Y6PN2S2 in C2/m, no. 12
functional: r²SCAN
real permittivity ε′ at 633 nm: -0.72
optical dielectric constant (imaginary part, 633 nm): 7.4

Hf2ZnC in R-3m
functional: r²SCAN
real permittivity ε′ at 633 nm: -1.5
optical dielectric constant (imaginary part, 633 nm): 12

W2AlB in P63/mmc, no. 194
functional: r²SCAN
real permittivity ε′ at 633 nm: 7.4
optical dielectric constant (imaginary part, 633 nm): 14

Ni4In2N in I4/mmm
functional: r²SCAN
real permittivity ε′ at 633 nm: -1.6
optical dielectric constant (imaginary part, 633 nm): 14